Task: estimate the LDA result for cubic Hf2VW (Fm-3m) (in the Nb2VW lattice).
Answer: net moment 0.21 μB/atom

Q: What does MS2 give for Nb2VMn3 (P4/mmm)?
A: The density of states within about 0.4 eV of the Fermi level is 0.379 states/eV per atom.

Q: What does HSE06 give for BaRh2GeAs (I4mm) (+1.5% biaxial strain in the (001) plane) (remark: without LO-TO splitting)?
A: The top optical phonon is 256 cm-1.

Task: estimate the HSE06 result for monoclinic CuAl2Se3Br (Cm) (in the CuAl2Se3I lattice).
Answer: calculated smallest direct gap 2.361 eV

Task: estimate the r²SCAN result for trigonal Al3NAs2 (P3m1) (remark: without LO-TO splitting).
Answer: top optical phonon 729 cm-1

Q: What does PET-OMat-S (machine-learned potential) give for orthorhombic TaPd2 (Immm)?
A: The lowest optical phonon at the zone centre (negative if imaginary) is 117.9 cm⁻¹.

Task: estimate the LDA result for LaNi4Zn2 (I4/mmm).
Answer: volume 13.4 Å³/atom

Task: estimate the HSE06 result for BaSrZn2 (P4/mmm).
Answer: calculated band gap 0.00 eV

Q: What does sX-LDA give for trigonal PbHgS2 (P-3m1)?
A: The calculated smallest direct gap is 1.000 eV.

Task: estimate the r²SCAN result for tetragonal AgCuTl2S4 (I-42m) ((001) plane strained biaxially by +2.4%).
Answer: volume 24.2 Å³/atom

Q: What does PBEsol give for Ir4Cd4AlB (C2/m)?
A: The energy of formation is -0.12 eV/atom.

Task: estimate the PET-MAD-S 1.6 (machine-learned potential) result for YCu3Al2 (Cmmm).
Answer: bulk modulus 103 GPa

Q: What does HSE06 give for monoclinic CsK2RbAu2P2 (Pm)?
A: The calculated band gap is 1.53 eV.

Task: estimate the PET-MAD-S 1.6 (machine-learned potential) result for tetragonal Ga2At3 (I41/amd).
Answer: lowest optical phonon at the zone centre (negative if imaginary) -38.07 cm⁻¹

Task: estimate the PBEsol result for monoclinic Ba2Rh2Si3Ge3 (C2) (ε = -2.25% along [001], all other strain components zero).
Answer: lowest optical phonon at the zone centre (negative if imaginary) 86.99 cm⁻¹

Task: estimate the HSE06 result for trigonal CsGeSbI6 (P312) (pressure: 4 GPa).
Answer: calculated band gap 2.60 eV